Computed values

A neutral Ti vacancy defect (site 2 of 2) in HfNbTi2O8 (space group Pmm2) (24 atoms/cell) was studied in r2SCAN meta-GGA, where its D(E) averaged from about 0.4 eV below to about 0.4 eV above E_F equals 0.000 states/eV per atom.
A neutral Nb vacancy defect in TaNb2WS8 (space group Imm2) (24 atoms/cell) was studied in r²SCAN+D3(BJ)-ATM, where its D(E) averaged from about 0.4 eV below to about 0.4 eV above E_F equals 0.451 states/eV per atom.
A neutral Pd vacancy (next to 10 Cu and 2 Pd) in Pd3Cu5 (space group Cmmm) (32-atom cell) was studied in HSE06 hybrid DFT, where its D(E) averaged from about 0.4 eV below to about 0.4 eV above E_F equals 0.232 states/eV per atom.
A neutral Pd vacancy defect in Pd2Au8Al (space group P-1) (33 atoms/cell) was studied in HSE06 hybrid DFT, where its D(E) averaged from about 0.4 eV below to about 0.4 eV above E_F equals 0.283 states/eV per atom.
Zr5NiSb3 (space group P63/mcm) was studied in HSE12s, where its D(E) averaged from about 0.4 eV below to about 0.4 eV above E_F equals 0.497 states/eV per atom.
A neutral Ca interstitial in CaMg8Al4 (space group C2/m) (26 atoms/cell) was studied in AM05, where its D(E) averaged from about 0.4 eV below to about 0.4 eV above E_F equals 0.443 states/eV per atom.
AuAl (space group P-6m2) was studied in rev-vdW-DF2, where its D(E) averaged from about 0.4 eV below to about 0.4 eV above E_F equals 0.296 states/eV per atom.
Within revTPSS, a Sc-on-Hf substitution in HfTaAl4 (space group F-43m) (1 of 4 replaced) is found to have a D(E) averaged from about 0.4 eV below to about 0.4 eV above E_F of 0.419 states/eV per atom.
La3Al2Tl2Sn2 (space group Cm) was studied in r2SCAN meta-GGA, where its D(E) averaged from about 0.4 eV below to about 0.4 eV above E_F equals 0.350 states/eV per atom and its mixing enthalpy with respect to C2/m La3Tl4Sn2 and C2/m La3Al4Sn2 equals 41.11 meV/atom.
Pt2Ge (space group P31m) was studied in r²SCAN+rVV10 (remark: doubtful), where its D(E) averaged from about 0.4 eV below to about 0.4 eV above E_F equals 0.200 states/eV per atom.
Within HSE06 hybrid DFT, a Sb-on-Nb substitution (3-fold site) in LiBa5Nb4O15 (space group R-3m) (1 of 4 replaced) is found to have a D(E) averaged from about 0.4 eV below to about 0.4 eV above E_F of 0.145 states/eV per atom.
Ag8Al7Sn (space group C2/m) (close pair) was studied in r2SCAN meta-GGA, where its D(E) averaged from about 0.4 eV below to about 0.4 eV above E_F equals 0.277 states/eV per atom.
Within TM, NbCr6Sn5Ge (space group P-6m2) is found to have a D(E) averaged from about 0.4 eV below to about 0.4 eV above E_F of 1.072 states/eV per atom.
Within HSE06 hybrid DFT, Co substituting for Ni (9-fold site) in Yb2Ni12As7 (space group P-6) (8.33% Co) is found to have a D(E) averaged from about 0.4 eV below to about 0.4 eV above E_F of 0.396 states/eV per atom.
TaIr2Cu (space group I4/mmm) was studied in r2SCAN meta-GGA, where its D(E) averaged from about 0.4 eV below to about 0.4 eV above E_F equals 0.518 states/eV per atom.
HfTiZr6Pd4 (space group I4mm) was studied in HSE06 hybrid DFT, where its D(E) averaged from about 0.4 eV below to about 0.4 eV above E_F equals 0.572 states/eV per atom, its shear modulus (VRH average) equals 53.90 GPa, its isotropic Young's modulus in the Voigt–Reuss–Hill (VRH) scheme equals 142.4 GPa, its maximum phonon frequency at Γ (simulation cell) equals 248.5 cm⁻¹, its Poisson's ratio ν_H in the Hill approximation equals 0.321 and its polycrystalline P-wave velocity equals 4.896 km/s.
Within TM, TaCr3Al2C2 (space group P3m1) is found to have a D(E) averaged from about 0.4 eV below to about 0.4 eV above E_F of 0.730 states/eV per atom.
A Hf-on-Y substitution (6-fold site) in Y5In3 (space group C2/c) (1 of 20 replaced) was studied in r²SCAN-L (remark: doubtful: the average over energy may be far from the value at the Fermi level itself, and can even change the other way), where its D(E) averaged from about 0.4 eV below to about 0.4 eV above E_F equals 0.925 states/eV per atom.
An Y-on-Pb substitution in lead(IV) oxide (space group Pnma) (1 of 8 replaced) was studied in r²SCAN+SOC, where its D(E) averaged from about 0.4 eV below to about 0.4 eV above E_F equals 0.809 states/eV per atom.
Within DFT (PBEsol), Zr6AlCrO2 (space group Amm2) is found to have a D(E) averaged from about 0.4 eV below to about 0.4 eV above E_F of 0.739 states/eV per atom, a shear modulus (VRH average) of 83.79 GPa, an isotropic Young's modulus in the Voigt–Reuss–Hill (VRH) scheme of 211.9 GPa, a maximum phonon frequency at Γ (simulation cell) of 417.1 cm⁻¹, a mixing enthalpy with respect to Cmcm Zr3AlO and Cmcm Zr3CrO of 5.268 meV/atom and a Poisson's ratio ν_H in the Hill approximation of 0.265.
A Sn-on-Si substitution (site 1 of 2) in dizirconium silicide (space group P31m) (1 of 9 replaced) was studied in DFT (PBEsol), where its D(E) averaged from about 0.4 eV below to about 0.4 eV above E_F equals 0.812 states/eV per atom.
Within r²SCAN-L, a La-on-Ba substitution (site 2 of 2) in Ba3NbFe2O9 (space group P-3m1) (16.7% La-doped) (remark: doubtful: the cells may differ in a second way, such as a distortion that only some of them made, so their differences needn't come from the stated change) is found to have a D(E) averaged from about 0.4 eV below to about 0.4 eV above E_F of 0.204 states/eV per atom, a spin polarization P close to the Fermi level of -94.84 %, a cell spin magnetic moment of 13 μB and a maximum spin magnetic moment on a single atom of 3.692 μB.
A Mn-on-Sc substitution (14-fold site) in Sc5Ge3 (space group Fmmm) (1 of 20 replaced) was studied in DFT (PBEsol), where its D(E) averaged from about 0.4 eV below to about 0.4 eV above E_F equals 1.107 states/eV per atom, its spin polarization P close to the Fermi level equals -6.74 %, its cell spin magnetic moment equals 2.874 μB and its maximum spin magnetic moment on a single atom equals 2.975 μB.
Within DFT (PBEsol), an Au-on-Pt substitution (site 2 of 5) in V3FePt12 (space group P4/mmm) (4.17% Au-doped) is found to have a D(E) averaged from about 0.4 eV below to about 0.4 eV above E_F of 1.099 states/eV per atom, a spin polarization P close to the Fermi level of 23.61 %, a cell spin magnetic moment of 15.45 μB and a maximum spin magnetic moment on a single atom of 3.317 μB.
RhPt2Cu4Ni (space group I4/mmm) was studied in HSE06 hybrid DFT, where its D(E) averaged from about 0.4 eV below to about 0.4 eV above E_F equals 0.645 states/eV per atom.
D0c Pt3Al was studied in MS1, where its D(E) averaged from about 0.4 eV below to about 0.4 eV above E_F equals 0.476 states/eV per atom.
A neutral In-on-Ni antisite (site 2 of 2) in Ni6InSb (space group P-6m2) (24 atoms/cell) was studied in HSE06 hybrid DFT, where its D(E) averaged from about 0.4 eV below to about 0.4 eV above E_F equals 0.408 states/eV per atom.
Within DFT (PBEsol), an Ag-on-Al substitution in fluorite-type platinum dialuminide (space group Fm-3m) (1 of 16 replaced) is found to have a D(E) averaged from about 0.4 eV below to about 0.4 eV above E_F of 0.394 states/eV per atom.
A N-on-C substitution (next to 3 Nb and 3 V) in V2NbTa2C5 (space group R-3m) (1 of 20 replaced) was studied in r2SCAN meta-GGA (remark: doubtful: the cells may differ in a second way, such as a distortion that only some of them made, so their differences needn't come from the stated change), where its D(E) averaged from about 0.4 eV below to about 0.4 eV above E_F equals 0.366 states/eV per atom.
A neutral Zn vacancy in Sr2ZnGeN (space group P-1) (30-atom cell) was studied in r2SCAN meta-GGA, where its D(E) averaged from about 0.4 eV below to about 0.4 eV above E_F equals 0.178 states/eV per atom.
Within r2SCAN meta-GGA, Mg3Y3Au2Al (space group P31m) is found to have a D(E) averaged from about 0.4 eV below to about 0.4 eV above E_F of 0.566 states/eV per atom.
A neutral Si-on-Ni antisite in SrNi2Si2N (space group I4/mmm) (30 atoms/cell) was studied in r²SCAN+rVV10, where its D(E) averaged from about 0.4 eV below to about 0.4 eV above E_F equals 0.328 states/eV per atom.